The reaction SiF4(g) → SiF3* + F* (dissociative adsorption; the two halves go to the two atoms of one dimer) at whichever two nearby dimer atoms give the lowest path (bare Si and bare Si) on clean Si(001)-2×1 (2.36 nm² cell) was studied in r²SCAN+rVV10, where its ΔZPE‡ (transition state minus adsorbed state) equals -0.01 eV, its zero-point vibrational contribution to the energy of the activated complex, relative to the separated reactants equals 0.00 eV, its ZPE shift of the initial-state adsorption energy (before reaction) equals 0.01 eV and its ZPE(product) − ZPE(separated reactants) equals 0.02 eV.
Within r²SCAN+rVV10, the etch step (*O)3Si(CH3) + H2O(g) → (*O)3Si(OH) + CH4(g) (H2O replacing CH3) on α-cristobalite SiO2(101) with 4.9 Si-CH3 per nm² (1.63 nm² supercell) is found to have a ΔZPE‡ (relative to the adsorbed state) of -0.10 eV, a zero-point energy difference, transition state minus isolated reactants of -0.01 eV, a zero-point energy term in the adsorption energy of the pre-reaction complex of 0.09 eV and a ΔE_ZPE (separated reactants → separated products) of 0.02 eV.
The etch step (*Ge)2(*GeH)Si(OH) + HF(g) + H2O(g) → (*Ge)2(*GeH)SiF + H2O(g) + H2O(g) (HF replacing OH, with H2O as the proton's relay) on Si0.5Ge0.5(100) with Si–OH and Ge–H on every dimer, alternating between the two sides of the row (central Si with r(Si–O) = 1.66 Å and r(Si–Ge) = 2.39, 2.39, 2.46 Å before reaction, scissile bond 1.66 Å, A_cell = 1.22 nm²) was studied in r²SCAN+rVV10 (remark: one random arrangement of the alloy; the saddle covers only part of the step), where its ΔZPE‡ (relative to the adsorbed state) equals -0.03 eV and its zero-point energy difference, transition state minus isolated reactants equals 0.18 eV.